Simulation summary

* Fe3Sn2Ge (iron tin germanide) in P6/mmm, hexagonal, ferromagnetic alignment: r2SCAN net magnetization 1.20 Bohr magnetons per atom
* Pb2CoTeO6 in R-3, +1.2% uniaxial strain along [0001]: HSE06 net magnetization 0.30 Bohr magnetons per atom
* Sn2VSe5Te in P3m1: LDA+SOC net magnetization 0.13 Bohr magnetons per atom
* CuSO4 in I-4: r2SCAN+SOC (remark: doubtful: the cells may be in different spin or electronic states, so their differences needn't come from the stated change) net magnetization 0.17 Bohr magnetons per atom
* MnGe4Se5 in Immm, orthorhombic: HSE06 net magnetization 0.50 Bohr magnetons per atom
* FeAg3F7 (iron silver fluoride) in Cmmm, orthorhombic: HSE06 net magnetization 0.36 Bohr magnetons per atom
* CaCoS2O8 in C2/m, +1% uniaxial strain along [100], other dimensions held: BEEF-vdW net magnetization 0.25 Bohr magnetons per atom
* MnLi2SiSe4 in I-42m, tetragonal, biaxially strained by +1.5% in the (001) plane: HSE06 net magnetization 0.62 Bohr magnetons per atom
* Sr2MnMoO6 (strontium manganese molybdenum oxide) in I4/m, tetragonal: AM05+SOC (remark: doubtful) net magnetization 0.19 Bohr magnetons per atom
* MnRhAs (manganese rhodium arsenide) in P-62m, hexagonal, ferromagnetic alignment: PBEsol net magnetization 1.06 Bohr magnetons per atom
* LiCoCl3 in Cmc21, spins alternating (001) planes: TASK net magnetization 0.00 Bohr magnetons per atom
* TaWV2Se8 (tantalum tungsten vanadium selenide) in Imm2, orthorhombic, FM ordering: r2SCAN net magnetization 0.17 Bohr magnetons per atom